DFT results

At the LAK on r²SCAN geometries level, 3C-SiC (F-43m) with Ga on 1.56% of the C sites (7.6×10²⁰ cm⁻³) (periodic array of neutral dopants, at the undoped r2SCAN lattice, no spin-orbit coupling) (remark: not checked against measurements) shows a calculated mean energy of the majority-spin Ga p level in the gap (above the valence band edge) of 0.94 eV, a calculated bottom of the majority-spin Ga p level in the gap (above the valence band edge) of 0.58 eV, a calculated top of the majority-spin Ga p level in the gap (above the valence band edge) of 1.18 eV, a filling of the majority-spin Ga p level in the gap of 100 % and a share on Ga of the majority-spin Ga p level in the gap of 30 %.
At the LAK on r²SCAN geometries level, 4H-SiC (P63mc) with Ga on 6.25% of the C sites (3.0×10²¹ cm⁻³) (periodic array of neutral dopants, site beside 4 Si (hexagonal), at the undoped r2SCAN lattice, site symmetry 3m, no spin-orbit coupling) (remark: not checked against measurements; another form is close in energy, and other methods may prefer it; the valence band edge is ill-defined) shows a calculated mean energy of the majority-spin Ga p level in the gap (above the valence band edge) of 0.50 eV, a calculated bottom of the majority-spin Ga p level in the gap (above the valence band edge) of -0.79 eV, a calculated top of the majority-spin Ga p level in the gap (above the valence band edge) of 1.24 eV, a filling of the majority-spin Ga p level in the gap of 100 % and a share on Ga of the majority-spin Ga p level in the gap of 33 %.